Q: What does RPBE on r2SCAN geometries give for Cd migration by the vacancy mechanism in AuAl2 in Fm-3m (on Al's site, paired with a vacancy of Al) (remark: not checked against measurements; activation energies built on it missed their lab check)?
A: The activation energy for migration in three dimensions is 0.89 eV and the peak energy of the highest impurity–vacancy exchange step, measured from the most strongly bound impurity–vacancy pair is 0.55 eV.

Task: estimate the r2SCAN+rVV10 result for the band of the O-H stretch of weakly hydrogen-bonded OH bonded to Si (the lower in wavenumber of 2 such; one mode per cell) at the reacting site after the step O-MoOCl3* + H → O-MoOCl2* + HCl (earlier: MoOCl4 binds at O-H and loses Cl as HCl) on α-cristobalite SiO<sub>2</sub>(101) with a single-silanol density of 4.9 nm⁻² (computational cell 1.6 nm² in area) (remark: not checked against measurements; the product may have lower forms).
Answer: I<sub>IR</sub> per cell (E ⊥ surface) 94 km/mol

Q: What does PBEsol on r2SCAN geometries give for one impact of a neutral 25 eV Cl atom on Si(100)-(2×1) with Br-saturated dimers (1 Br on each dimer Si) (incident along the surface normal, on a trajectory passing 0.93 Å from the Br atom 2.1 Å above the top and 0.70 Å from the Si atom at the top, substrate at 0 K, at the moment of maximum force on the projectile) (remark: not checked against measurements; one trajectory, not a mean)?
A: The E<sub>pot</sub> − E<sub>pot</sub>(slab at rest, projectile at ∞) is 10.01 eV.

Task: estimate the DD-PBE0 on HSE06 geometries result for Ag replacing Si in zinc blende SiGe in F-43m (chemically ordered alloy, spin-1 defect in charge state +1 with nearly Cs symmetry).
Answer: integrated spin density summed over all Ag sites 0.26 electrons, integrated spin density summed over all Ge sites 1.18 electrons and integrated spin density summed over all Si sites 0.57 electrons

Task: estimate the HSE06 result for Fe on Ga's site next to P on N's site in wurtzite GaN in P63mc (charge -1, spin 2, about Cs symmetry, nucleus: N with 4 Ga at 1.95 to 1.98 Å, 2.79 Å from the atom with the most spin).
Answer: site-projected net spin of p character (PAW sphere) 0.014 electrons

Task: estimate the ωB97M-V//ωB97X-D3(BJ) result for the gas-phase dissociative ionization e⁻ + Ni(vtms)(CO)3 → Ni(vtms)(CO)2⁺ + CO + 2 e⁻ (vtms: vinyltrimethylsilane) (remark: not checked against measurements; far from the other functionals; the double hybrid and the other functionals disagree).
Answer: thermodynamic threshold energy at 0 K 7.63 eV

Q: What does optB88-vdW on rev-vdW-DF2 geometries give for an ordered monolayer of the carboxylic acid C13H10O2 (R-COOH → RCOO* + ½ H2, R = biphenyl-4-yl) on bare (111)-oriented aluminum surface (molecular coverage 4.84 nm⁻², 2 per periodic cell) (remark: not checked against measurements; noisy by about 0.05 eV)?
A: The bare-surface work function Φ<sub>0</sub> is 4.21 eV.

Task: estimate the HSE06 result for Na replacing Mg next to N replacing O in B1 MgO (charge -1, spin 1/2, about C4v symmetry, nucleus: Mg with 5 O at 2.05 to 2.11 Å and 1 N at 2.10 Å, 2.1 Å from the atom with the most spin) (remark: the isotropic part lacks core polarization).
Answer: ²⁵Mg A-tensor eigenvalue closest to zero -10.2 MHz, intermediate-magnitude principal value of the ²⁵Mg hyperfine tensor -10.2 MHz and ²⁵Mg principal hyperfine coupling constant of largest magnitude -18.2 MHz

Q: What does r²SCAN give for an O atom (bonded to 2 In and 2 Ga; to 2 In and 1 Ga without the defect; 3.25 Å from the defect) at an O vacancy holding one H (charge -1; as H on metal; the missing O was bonded to 2 In and 1 Ga; nearest metals Ga at 1.7 Å, In at 1.8 Å, In at 2.2 Å, Ga at 3.1 Å and Ga at 3.4 Å) in amorphous indium gallium zinc oxide with an atomic ratio of In:Ga:Zn = 3:2:1 (remark: such values missed their lab check; a learned potential made the glass; it may ionize in a larger cell; metals trap two of the electrons, and in HSE06 such forms are almost never as stable as charge +1)?
A: The ¹⁷O NMR quadrupolar coupling parameter C_Q is -2.39 MHz and the asymmetry parameter of the nuclear quadrupole interaction is 0.41.

Task: estimate the DD-r2SCAN result for Si replacing Ga next to Cu replacing Ga in cubic GaAs (global-minimum configuration found for each charge state).
Answer: E(0/−1) - E<sub>VBM</sub> 0.34 eV, pressure coefficient of the (0/-1) transition level relative to the valence band maximum 0 meV/GPa and pressure coefficient of E<sub>C</sub> − ε(0/-1) 114 meV/GPa

Q: What does ωB97M-V/SMD//B3LYP-D4 give for H<sub>3</sub>PO<sub>4</sub>-mediated Si–N bond cleavage in the SiF<sub>3</sub>-NHSiH<sub>3</sub> cluster model of SiN_x in water (2 additional explicit H₂O, etchant at 1 mol L⁻¹, associative reaction path) (remark: this method missed its lab check)?
A: The electronic energy of the reactant complex relative to the isolated reactants is -24.8 kJ/mol, the electronic energy ΔE of the first TS (formation of the silicon-oxygen bond) with the isolated reactants as zero is -26.0 kJ/mol, the relative electronic energy of the first intermediate (adduct, separated reactants = 0) is -50.9 kJ/mol, the electronic energy change from the isolated reactants to transition state 2 (hydrogen transfer) is -32.9 kJ/mol, the electronic energy ΔE of intermediate 2 (adduct) referenced to the free reactants is -76.4 kJ/mol and the relative electronic energy of the product complex (separated reactants set to zero) is -113.5 kJ/mol.

Q: What does ωB97M-V/C-PCM//B3LYP-D4 give for the aqueous cleavage of the Si-O bond of Si(OSiH3)2(O⁻)-OSiH3 (a cluster model of SiO2 in an alkali) by F⁻ (3 further explicit waters, etchant at 1 mol/L, associative path) (remark: this method missed its lab check; the change with temperature is unreliable; a structure keeps a stray imaginary mode; continuum solvation is poor at so high a charge)?
A: The log10 of the per-bond transition state theory rate in s⁻¹ at 80 °C in 1 M etchant is 1.1.

Q: What does r²SCAN give for Ti replacing Si next to C replacing Si in β-Si<sub>3</sub>N<sub>4</sub> (total magnetic moment 1 μB for q = -1 and 0 μB for q = -2, metastable configuration at q = -1) (remark: the spin is unsure; from an extrapolated curve; such barriers missed their lab check, and real ones can be far lower)?
A: The classical barrier to hole trapping by the defect in charge state -2, from configuration-coordinate curves is 0.63 eV.

Q: What does r²SCAN give for a Zn atom (bonded to 4 O at 1.94 to 2.00 Å) in amorphous In-Zn oxide (In:Zn = 1:1) (defect-free, quenched sample 6) (remark: such values missed their lab check; a learned potential made the glass)?
A: The ⁶⁷Zn quadrupole coupling constant (C_Q) is 29.5 MHz and the asymmetry parameter of the nuclear quadrupole interaction is 0.22.

Task: estimate the ωB97X-D3(BJ) result for the gas-phase reaction Pt(acac)2 + NH<sub>2</sub> → Pt(CH<sub>3</sub>C(O)CHC(CH<sub>2</sub>)O)(acac) + NH<sub>3</sub> (acac: acetylacetonate).
Answer: first reactant's reacting C–H bond length 1.10 Å, C-H Mayer BO (reacting bond, reactant 1) 0.96, Hirshfeld stockholder charge of the first reactant's platinum atom 0.34 e and C Hirshfeld charge (reaction site, first reactant) -0.11 e

Task: estimate the ωB97M-V/SMD//B3LYP-D4 with 12 explicit outer waters result for the reaction [Au(C<sub>3</sub>H<sub>4</sub>N<sub>2</sub>)(H<sub>2</sub>O)]⁺(aq) ⇌ [Au(C<sub>3</sub>H<sub>4</sub>N<sub>2</sub>)(OH)](aq) + H⁺(aq) (ligand, in any protonation state: imidazole) (remark: this method missed its lab check; the method's mean absolute error on like measurements is 1.6 log units).
Answer: pKa value at 25 °C 4.7 and standard Gibbs free energy change for the reaction at 25 °C 26.7 kJ/mol